Calculated properties

- TiN(100) (clean surface), reaction CHO2* → H* + CO2 at a full inhibitor layer of HCOOH (bound by HCOOH → CHO2* + ½ H2; 5.6 per nm²), A = 1.78 nm² per cell: transition-state theory on optB88-vdW//r2SCAN+rVV10 (remark: r2SCAN+rVV10 missed its lab check on layers' densities and losses; a higher saddle may lie on the way) log10 of the net rate per site in s⁻¹, ignoring competing reactions (150 °C) -13.9, log10 of the net rate per site in s⁻¹, ignoring competing reactions (250 °C) -8.0, log10 of the net rate per site in s⁻¹, ignoring competing reactions (350 °C) -4.0, log10 of the net rate per site in s⁻¹, ignoring competing reactions (450 °C) -1.1
- a-Si₃N₄ slab terminated by NH₂ (4.3 nm⁻²) and NH (4.3 nm⁻²), reaction N-H* + HfCl4 → N-HfCl3* + HCl at a full inhibitor layer of butanoic acid (bound by nPrCOOH + NH2* → C4H7O2* + NH3; 4.3 per nm²), in-plane cell area 1.16 nm², pressure of the gas 10 Pa: transition-state theory on r2SCAN+rVV10 (remark: not checked against measurements; from a constrained structure, not a true saddle; its edge-sharing tetrahedra may be unusually reactive; one patch of a glass that a learned potential made; the slab has a lower form; the true top may be higher; with estimated vibrations) log10 of the net rate per site in s⁻¹, ignoring competing reactions (150 °C) -4.5, log10 of the net rate per site in s⁻¹, ignoring competing reactions (250 °C) -3.8, log10 of the net rate per site in s⁻¹, ignoring competing reactions (350 °C) -3.5
- pristine W(110), reaction Hf(NEtMe)4 → Hf(NEtMe)3* + NEtMe* (Hf(NEtMe)4 = tetrakis(ethylmethylamido)hafnium) at a full inhibitor layer of acetylacetone (enol) (bound by Hacac → C5H7O2* + ½ H2; 2.7 per nm²), in-plane cell area 1.48 nm², pressure of the gas 10 Pa: transition-state theory on optB88-vdW//r2SCAN+rVV10 (remark: not checked against measurements; from a constrained structure, not a true saddle; the final products' energy is unknown; with estimated vibrations) log10 of the net rate per site in s⁻¹, ignoring competing reactions (150 °C) -69.9, log10 of the net rate per site in s⁻¹, ignoring competing reactions (250 °C) -57.9, log10 of the net rate per site in s⁻¹, ignoring competing reactions (350 °C) -49.7
- amorphous HfO₂ with 6.7×10¹⁴ OH/cm², reaction O-H* + MoO2Br2 → O-MoO2Br* + HBr, in-plane cell area 1.19 nm², pressure of the gas 10 Pa: transition-state theory on HSE06-D3(BJ)//r2SCAN+rVV10 (remark: r2SCAN+rVV10 missed its lab check on sticking probabilities; one patch of a glass that a learned potential made; with estimated vibrations) log10 of the net rate per site in s⁻¹, ignoring competing reactions (150 °C) 3.9, log10 of the net rate per site in s⁻¹, ignoring competing reactions (250 °C) 4.1, log10 of the net rate per site in s⁻¹, ignoring competing reactions (350 °C) 4.1, log10 of the net rate per site in s⁻¹, ignoring competing reactions (450 °C) 4.1
- amorphous Ta₂O₅ with 4.7×10¹⁴ OH/cm², reaction HfI4 → HfI3* + I*, in-plane cell area 1.27 nm², pressure of the gas 10 Pa: transition-state theory on rev-vdW-DF2//r2SCAN+rVV10 (remark: this method missed its lab check on sticking probabilities; a lower path may exist; includes a surface proton's move; one patch of a glass that a learned potential made; the product can fall back, so it assumes a further step that takes 1 s; the saddle covers only part of the step; the slab has a lower form; with estimated vibrations) log10 of the net rate per site in s⁻¹, ignoring competing reactions (150 °C) -7.3, log10 of the net rate per site in s⁻¹, ignoring competing reactions (250 °C) -6.2, log10 of the net rate per site in s⁻¹, ignoring competing reactions (350 °C) -5.4, log10 of the net rate per site in s⁻¹, ignoring competing reactions (450 °C) -5.0
- amorphous Al₂O₃ with 7.2×10¹⁴ OH/cm², reaction O-H* + RuCp2 → O-Ru(C5H5)* + CpH (RuCp2 = bis(cyclopentadienyl)ruthenium), in-plane cell area 1.11 nm², pressure of the gas 10 Pa: transition-state theory on optB88-vdW//r2SCAN+rVV10 (remark: r2SCAN+rVV10 missed its lab check on sticking probabilities; one patch of a glass that a learned potential made; the slab has a lower form) log10 of the net rate per site in s⁻¹, ignoring competing reactions (150 °C) -12.7, log10 of the net rate per site in s⁻¹, ignoring competing reactions (250 °C) -10.4, log10 of the net rate per site in s⁻¹, ignoring competing reactions (350 °C) -8.8, log10 of the net rate per site in s⁻¹, ignoring competing reactions (450 °C) -7.6
- pristine Mo(110), reaction Mo(PhEt)2 → C16H19Mo* + H* (by C-H scission; Mo(PhEt)2 = bis(ethylbenzene)molybdenum) at a full inhibitor layer of trimethoxy(propyl)silane (bound by Si(nPr)(OMe)3 → SiC5H13O2* + CH2O* + ½ H2; 2.0 per nm²), in-plane cell area 1.54 nm², pressure of the gas 10 Pa: transition-state theory on r2SCAN+rVV10 (remark: not checked against measurements; an unconfirmed saddle; assumes that the H is carried off; with estimated vibrations) log10 of the net rate per site in s⁻¹, ignoring competing reactions (150 °C) -3.9, log10 of the net rate per site in s⁻¹, ignoring competing reactions (250 °C) -3.6, log10 of the net rate per site in s⁻¹, ignoring competing reactions (350 °C) -3.3
- methylated amorphous SiO2 (a model of SiOCH), with 2.8 Si-CH3 and 1.4 OH per nm², reaction O-H* + Ru(EtCp)2 → O-Ru(EtCp)* + EtCpH (Ru(EtCp)2 = bis(ethylcyclopentadienyl)ruthenium) at a full inhibitor layer of (dimethylamino)dimethyl(3,3,3-trifluoropropyl)silane (bound by SiMe2(C2H4CF3)(NMe2) + H* → SiC5H10F3* + C2H7N; 0.7 per nm²), 1.45 nm² cell, gas at 10 Pa: transition-state theory on r2SCAN+rVV10 (remark: not checked against measurements; an unconfirmed saddle; includes a rearrangement of the surface; one patch of a glass that a learned potential made; the slab may have a lower form; with estimated vibrations) log10 of the net rate per site in s⁻¹, ignoring competing reactions (150 °C) -25.1, log10 of the net rate per site in s⁻¹, ignoring competing reactions (250 °C) -19.5, log10 of the net rate per site in s⁻¹, ignoring competing reactions (350 °C) -16.0
- bare Cu(111), reaction Hf(NMe2)4 → Hf(NMe2)3* + NMe2* (Hf(NMe2)4 = tetrakis(dimethylamido)hafnium) at a full inhibitor layer of hexanethiol (bound by HexSH → C6H13S* + ½ H2; 6.1 per nm²), 1.48 nm² cell, gas at 10 Pa: transition-state theory on r2SCAN+rVV10 (remark: not checked against measurements; a surface atom is drawn up, over an unknown barrier; from a constrained structure, not a true saddle; its electronic state is in doubt; the final products' energy is unknown; with estimated vibrations) log10 of the net rate per site in s⁻¹, ignoring competing reactions (150 °C) -49.2, log10 of the net rate per site in s⁻¹, ignoring competing reactions (250 °C) -40.8, log10 of the net rate per site in s⁻¹, ignoring competing reactions (350 °C) -35.1
- pristine Co(0001), reaction Ru(EtCp)2 → C14H17Ru* + H* (by C-H scission; Ru(EtCp)2 = bis(ethylcyclopentadienyl)ruthenium) at a full inhibitor layer of 3-hexyne (bound by hexyne → C6H9* + ½ H2; 3.4 per nm²), in-plane cell area 1.47 nm², pressure of the gas 10 Pa: transition-state theory on optB88-vdW//r2SCAN+rVV10 (remark: not checked against measurements; a higher saddle may lie on the way; an unconfirmed saddle; assumes that the H is carried off; with estimated vibrations) log10 of the net rate per site in s⁻¹, ignoring competing reactions (150 °C) -15.5, log10 of the net rate per site in s⁻¹, ignoring competing reactions (250 °C) -12.8, log10 of the net rate per site in s⁻¹, ignoring competing reactions (350 °C) -10.9
- hydroxylated m-ZrO₂(-111) with 4.5 bridging OH/nm², reaction O-H* + Ru(EtCp)2 → O-Ru(EtCp)* + EtCpH (Ru(EtCp)2 = bis(ethylcyclopentadienyl)ruthenium) at a full inhibitor layer of butanethiol (bound by BuSH + OH* → C4H9S* + H2O; 3.0 per nm²), less one molecule per cell,, in-plane cell area 1.33 nm², pressure of the gas 10 Pa: transition-state theory on r2SCAN+rVV10 (remark: not checked against measurements; from a constrained structure, not a true saddle; other bonds change too; with estimated vibrations) log10 of the net rate per site in s⁻¹, ignoring competing reactions (150 °C) -20.5, log10 of the net rate per site in s⁻¹, ignoring competing reactions (250 °C) -16.9, log10 of the net rate per site in s⁻¹, ignoring competing reactions (350 °C) -14.5
- bare Ru(0001), reaction RuO4 → RuO3* + O* at a full inhibitor layer of HCOOH (bound by HCOOH → CHO2* + ½ H2; 7.6 per nm²), less one molecule per cell,, 1.57 nm² cell, gas at 10 Pa: transition-state theory on rev-vdW-DF2//r2SCAN+rVV10 (remark: not checked against measurements; its electronic state is in doubt; the inhibitors move aside, over an unknown barrier; the product can fall back, so it assumes a further step that takes 1 s; with estimated vibrations) log10 of the net rate per site in s⁻¹, ignoring competing reactions (150 °C) -5.4, log10 of the net rate per site in s⁻¹, ignoring competing reactions (250 °C) -4.3, log10 of the net rate per site in s⁻¹, ignoring competing reactions (350 °C) -3.5